## Ti4PbN2 (space group Cmcm), on the lattice of Ti4GeN2
r²SCAN results
avg. NN distance rNN: 2.152 angstrom
mean distance d_avg of the 6 nearest atoms from the Pb site: 2.682 angstrom